Simulation summary

With DFT-PBE, we obtain for intermetallic HoAu4 (I4/m, no. 87) an enthalpy of formation of -0.61 eV/atom.
Calculations on TlTmTe2 (P63/mmc) with r²SCAN+rVV10 yield an enthalpy of formation of -1.20 eV/atom.
Calculations on tin diselenide (SnSe2) (I-42d, no. 122) with DFT-HSE06 yield an enthalpy of formation of -0.37 eV/atom. Experiment gives SnSe2 (P-3m1) a formation enthalpy of -124.7 kJ/mol (298 K).
With DFT-PBEsol, we obtain for the lithium actinium tantalum oxide LiAc2TaO6 (P21/c, no. 14) an enthalpy of formation of -3.18 eV/atom.
Calculations on the uranium ruthenium arsenide URuAs2 (P4/nmm, no. 129) with DFT-r2SCAN yield an enthalpy of formation of -0.74 eV/atom.
With DFT-r2SCAN, we obtain for the strontium palladium oxide SrPdO2 (Cmcm, no. 63) an enthalpy of formation of -1.79 eV/atom.
With DFT-r2SCAN, we obtain for the lithium titanium telluride LiTiTe2 (P-3m1, no. 164) an enthalpy of formation of -0.98 eV/atom.
Calculations on intermetallic Hf2Pd2In (P42/mnm, no. 136) with DFT-PBE yield an enthalpy of formation of -0.63 eV/atom.
Calculations on titanium trichloride (TiCl3) (R32, no. 155) with DFT-PBE yield an enthalpy of formation of -1.61 eV/atom. As measured, TiCl3 (phase not stated) has a formation enthalpy of -165 kcal/mol (298 K).
With DFT-r2SCAN, we obtain for the cesium gadolinium copper sulfide Cs3GdCu2S4 (R-3m, no. 166) an enthalpy of formation of -1.31 eV/atom.
Calculations on EuF6Si (P-31c, no. 163) with DFT-r2SCAN yield an enthalpy of formation of -3.71 eV/atom.
Calculations on Ag4AuSbTe4 (Cmc21) with r²SCAN+rVV10 yield an enthalpy of formation of -0.04 eV/atom.
Calculations on ZnFe2O4 (P4122) with r²SCAN+U yield an enthalpy of formation of -1.69 eV/atom. Experimentally, ZnFe2O4 (Fd-3m) has a formation enthalpy of -1171.6 kJ/mol (298 K).
Calculations on B2MnO8Si2 (P-3, no. 147) with r²SCAN+U yield an enthalpy of formation of -2.78 eV/atom.
Calculations on Cs2CuFeBr6 (I4/mmm) with r²SCANh yield an enthalpy of formation of -1.27 eV/atom.
With DFT-r2SCAN, we obtain for BaLa(BO3)(CO3) (P21/m) an enthalpy of formation of -2.85 eV/atom.
Calculations on K2SO4 (Cmc21) with DFT-PBE yield an enthalpy of formation of -1.84 eV/atom. Experiment gives K2SO4 (orthorhombic, Pnma) a formation enthalpy of -1438.5 kJ/mol (298 K).
With r²SCAN+U, we obtain for the lithium iron chloride LiFe2Cl5 (I41/amd, no. 141) an enthalpy of formation of -1.32 eV/atom.
Calculations on dicalcium magnesium disilicate (Ca2MgSi2O7) (P-1, no. 2) with DFT-r2SCAN yield an enthalpy of formation of -3.18 eV/atom. Experiment gives Ca2MgSi2O7 (akermanite, P-421m) a formation enthalpy of -3864.8 kJ/mol, or -3.338 eV/atom (298 K).
With DFT-PBE, we obtain for Na2GaAlS4 (Pc) an enthalpy of formation of -1.09 eV/atom.
With DFT-HSE06, we obtain for Rb2HfO2F2 (I4/mmm) an enthalpy of formation of -3.06 eV/atom.
Calculations on the thallium ruthenium oxide TlRuO3 (Pm-3m, no. 221) with DFT-r2SCAN yield an enthalpy of formation of -0.89 eV/atom.
Calculations on NaBF4 (I41/amd) with DFT-PBE yield an enthalpy of formation of -2.94 eV/atom. In experiments on NaBF4 (Cmcm), the formation enthalpy is -1844.7 kJ/mol (298 K).
With DFT-PBE, we obtain for intermetallic LiBa3Bi2 (I4/mmm, no. 139) an enthalpy of formation of -0.82 eV/atom.
With DFT-r2SCAN, we obtain for Ti5Mo5Ge2B4 (I4) an enthalpy of formation of -0.64 eV/atom.
Calculations on Re2Be (I4/mmm) with DFT-PBE yield an enthalpy of formation of -0.08 eV/atom.
With DFT-r2SCAN, we obtain for AsMn2NaS (P4mm, no. 99) an enthalpy of formation of -0.85 eV/atom.
Calculations on intermetallic Ba3Zn2Ga4 (P-62m, no. 189) with DFT-r2SCAN yield an enthalpy of formation of -0.44 eV/atom.
Calculations on the manganese iron boride Mn3Fe2B2 (Amm2, no. 38) with DFT-r2SCAN yield an enthalpy of formation of -0.20 eV/atom.
With DFT-PBE, we obtain for intermetallic TiVMoMn (F-43m, no. 216) an enthalpy of formation of -0.12 eV/atom.
With DFT-PBE, we obtain for the sodium lithium vanadium oxide NaLi2VO4 (Pmn21, no. 31) an enthalpy of formation of -2.32 eV/atom.
With r²SCAN+U, we obtain for lithium chromate (Li2CrO4) (I-42d, no. 122) an enthalpy of formation of -2.07 eV/atom. As measured, Li2CrO4 (R-3) has a formation enthalpy of -331.9 kcal/mol (298 K).